Calculated properties

DFT (r2SCAN) run on SnGa3Ni2Sc6 [No. 107] finished: density of states within about 0.4 eV of the Fermi level = 0.622 states/eV per atom
rev-vdW-DF2 run on W13Cu3 [No. 38] finished: density of states within about 0.4 eV of the Fermi level = 0.726 states/eV per atom
DFT (PBEsol) run on IrCoTa [No. 65] finished: density of states within about 0.4 eV of the Fermi level = 0.563 states/eV per atom, energy relative to the Pmmm order = -36.83 meV/atom
r2SCAN+rVV10 run on BiSb3Se3 [No. 166] finished: density of states within about 0.4 eV of the Fermi level = 0.087 states/eV per atom
BEEF-vdW run on Ni3CuPt6Ru6 [No. 42], in the unit cell of Ru6Co6CuNi3 finished: density of states within about 0.4 eV of the Fermi level = 1.138 states/eV per atom
DFT (PBEsol) run on BiNiO4 [No. 109] finished: density of states within about 0.4 eV of the Fermi level = 0.384 states/eV per atom, spin polarisation near the Fermi level = -30.32 %, largest spin moment on one atom = 0.623 μB
r2SCAN+D3(BJ) run on W4TaS9Te [No. 160] finished: density of states within about 0.4 eV of the Fermi level = 0.153 states/eV per atom
DFT (PBEsol) run on Nb5TaC6 [No. 146], in the unit cell of TaNb5N6 finished: density of states within about 0.4 eV of the Fermi level = 0.622 states/eV per atom
HSE12 run on Mo15Ta [No. 221] finished: density of states within about 0.4 eV of the Fermi level = 0.399 states/eV per atom
vdW-DF-cx run on Ir10VNb [No. 12] finished: density of states within about 0.4 eV of the Fermi level = 0.718 states/eV per atom
MVS run on NbSe2 [P63/mmc] finished: density of states within about 0.4 eV of the Fermi level = 0.596 states/eV per atom
DFT (PBEsol) run on AuPt3Zr2Hf2 [No. 25] finished: density of states within about 0.4 eV of the Fermi level = 0.835 states/eV per atom, energy relative to the I4mm order = -8.662 meV/atom